## hydroxylated monoclinic ZrO2(-111), with 4.5 bridging OH per nm², surface O atom (bonded to 3 Zr, and to Ti of the adsorbate; 0.7 Å below the adsorbate-free surface's top heavy atom) beside intact adsorbed TiCl4, coverage 0.75 per nm²
r2SCAN+rVV10 results
remark: a bond of the surface opens
shortest O–Zr bond length: 2.26 Å
longest O-Zr bond distance: 2.52 Å
distance from surface O to the bonded Ti atom of the adsorbate: 1.94 Å